First-principles data

Calculations on tetragonal ZrGeSb (P4/nmm, No. 129) (uniaxial strain ε = -1% along [001]) with hybrid DFT (HSE06) yield a mean density of states in a window of roughly ±0.2 eV centred on E_F of 0.289 states/eV per atom, an energy relative to the unstrained structure of 1.520 meV/atom and a uniaxial stress (+ tensile, − compressive) of -2.124 GPa.
With DFT (PBEsol), we obtain for half-Heusler CoMnTe a mean density of states in a window of roughly ±0.2 eV centred on E_F of 0.414 states/eV per atom, a mean carrier speed at the Fermi energy of 4.667 10⁵ m/s, a degree of spin polarisation around E_F of 100 % and a largest local magnetic moment (spin contribution) of 3.450 Bohr magnetons.
With DFT (r2SCAN), we obtain for hexagonal ZrAs (P6_3/mmc, No. 194) (starting prototype: NiAs) a mean density of states in a window of roughly ±0.2 eV centred on E_F of 0.531 states/eV per atom, a mean carrier speed at the Fermi energy of 4.644 10⁵ m/s, an isotropically averaged Drude plasma energy of 3.801 eV, an in-plane Drude plasma frequency of 3.268 eV, an intraband plasma frequency ω_p (E ∥ c) of 4.689 eV and a direction-averaged ρλ of 16.56 10⁻¹⁶ Ω m².
Calculations on Sn3Si7 (I-4m2) (at 1 GPa) with MS0 yield a mean density of states in a window of roughly ±0.2 eV centred on E_F of 0.087 states/eV per atom.
Calculations on In2Au4AsBi (Fmmm) (on the lattice of In2Au4SbBi) with AM05 (remark: doubtful) yield a mean density of states in a window of roughly ±0.2 eV centred on E_F of 0.483 states/eV per atom.
Calculations on tetragonal GaCa4Sb (P4/mmm, No. 123) with LDA (VWN) yield a mean density of states in a window of roughly ±0.2 eV centred on E_F of 0.420 states/eV per atom.
Calculations on orthorhombic Mo6B3C (Amm2, No. 38) (-1.5% equibiaxial strain in (001)) with hybrid DFT (HSE06) yield a mean density of states in a window of roughly ±0.2 eV centred on E_F of 0.381 states/eV per atom, an energy relative to the unstrained structure of 6.658 meV/atom and a mean biaxial stress (tension positive) of -6.082 GPa.
With hybrid DFT (HSE06), we obtain for orthorhombic TiYLa2 (Pmmm, No. 47) a mean density of states in a window of roughly ±0.2 eV centred on E_F of 0.865 states/eV per atom and a mean carrier speed at the Fermi energy of 4.586 10⁵ m/s.
Calculations on tetragonal Sn2InPdBa (I4mm, No. 107) with SG4 yield a mean density of states in a window of roughly ±0.2 eV centred on E_F of 0.367 states/eV per atom.
With DFT (r2SCAN), we obtain for hexagonal AlGaTi (P-6m2, No. 187) a mean density of states in a window of roughly ±0.2 eV centred on E_F of 0.816 states/eV per atom, a mean carrier speed at the Fermi energy of 3.001 10⁵ m/s, an isotropically averaged Drude plasma energy of 4.112 eV, an in-plane Drude plasma frequency of 3.514 eV, an intraband plasma frequency ω_p (E ∥ c) of 5.103 eV and a direction-averaged ρλ of 11.76 10⁻¹⁶ Ω m².
With DFT (PBEsol), we obtain for hexagonal CoGeN2 (P6_3/mmc, No. 194) a mean density of states in a window of roughly ±0.2 eV centred on E_F of 0.810 states/eV per atom, a G_Hill of 83.59 GPa, a polycrystalline Young's modulus (Hill) of 221.2 GPa, a stiffness matrix element C11 of 263.7 GPa, a stiffness matrix element C12 of 153.7 GPa and a stiffness matrix element C13 of 150.3 GPa.
Calculations on trigonal SnGeSi (P-3m1, No. 164) (+3% equibiaxial strain in (0001)) with rSCAN yield a mean density of states in a window of roughly ±0.2 eV centred on E_F of 0.042 states/eV per atom.
With SCAN, we obtain for tetragonal AgAuSc (I4mm, No. 107) a mean density of states in a window of roughly ±0.2 eV centred on E_F of 0.334 states/eV per atom and a mean carrier speed at the Fermi energy of 5.853 10⁵ m/s.
With DFT (r2SCAN), we obtain for rhombohedral In4NP2As (R3m, No. 160) (P = 2 GPa) a mean density of states in a window of roughly ±0.2 eV centred on E_F of 0.063 states/eV per atom.
With DFT (r2SCAN), we obtain for hexagonal CuTi6Te2 (P-62m, No. 189) (remark: doubtful: the average over energy may be far from the value at the Fermi level itself, and can even change the other way) a mean density of states in a window of roughly ±0.2 eV centred on E_F of 0.586 states/eV per atom.
With hybrid DFT (HSE06), we obtain for ScZrSi2As2 (P4mm) a mean density of states in a window of roughly ±0.2 eV centred on E_F of 0.384 states/eV per atom, a G_Hill of 53.70 GPa, a polycrystalline Young's modulus (Hill) of 138.2 GPa, a stiffness matrix element C11 of 193.1 GPa, a stiffness matrix element C12 of 59.84 GPa and a stiffness matrix element C13 of 72.47 GPa.
Calculations on trigonal CoCa2O3 (P-3m1, No. 164) with DFT (r2SCAN) (remark: doubtful: the run may have ended in a false, metastable or unconverged electronic or spin state) yield a mean density of states in a window of roughly ±0.2 eV centred on E_F of 0.852 states/eV per atom and a degree of spin polarisation around E_F of -100 %.
With MS-B86bl, we obtain for tetragonal Sn2Rh (I4/mcm, No. 140) (+3% equibiaxial strain in (110)) a mean density of states in a window of roughly ±0.2 eV centred on E_F of 0.421 states/eV per atom, an energy relative to the unstrained structure of 22.21 meV/atom and a mean biaxial stress (tension positive) of 5.732 GPa.
Calculations on hexagonal ScYCTe (P-6m2, No. 187) with DFT-LDA yield a mean density of states in a window of roughly ±0.2 eV centred on E_F of 0.279 states/eV per atom.
With r2SCAN+rVV10, we obtain for Pt2Mo-type MoNi2 (Immm) a mean density of states in a window of roughly ±0.2 eV centred on E_F of 0.676 states/eV per atom, a mean carrier speed at the Fermi energy of 4.011 10⁵ m/s, an isotropically averaged Drude plasma energy of 5.453 eV and a direction-averaged ρλ of 8.232 10⁻¹⁶ Ω m².
With DFT (r2SCAN), we obtain for AuZn2Al (I-4m2) (on the lattice of CuZn2Al) a mean density of states in a window of roughly ±0.2 eV centred on E_F of 0.302 states/eV per atom, a mean carrier speed at the Fermi energy of 9.830 10⁵ m/s, an isotropically averaged Drude plasma energy of 8.407 eV, an in-plane Drude plasma frequency of 8.535 eV, an intraband plasma frequency ω_p (E ∥ c) of 8.143 eV and a direction-averaged ρλ of 8.561 10⁻¹⁶ Ω m².
With DFT (r2SCAN), we obtain for trigonal Lu3As2Bi (P-3m1, No. 164) a mean density of states in a window of roughly ±0.2 eV centred on E_F of 0.178 states/eV per atom, a G_Hill of 50.79 GPa, a polycrystalline Young's modulus (Hill) of 124.8 GPa, a stiffness matrix element C11 of 135.6 GPa, a stiffness matrix element C12 of 36.42 GPa and a stiffness matrix element C13 of 53.50 GPa.
Calculations on cubic Rh3Cr (Pm-3m, No. 221) with DFT (PBEsol) yield a mean density of states in a window of roughly ±0.2 eV centred on E_F of 0.906 states/eV per atom, a mean carrier speed at the Fermi energy of 4.848 10⁵ m/s, a degree of spin polarisation around E_F of 39.22 % and a largest local magnetic moment (spin contribution) of 1.677 Bohr magnetons.
Calculations on orthorhombic Al2RhRu2Ti (Cmmm, No. 65) with AM05 yield a mean density of states in a window of roughly ±0.2 eV centred on E_F of 0.429 states/eV per atom.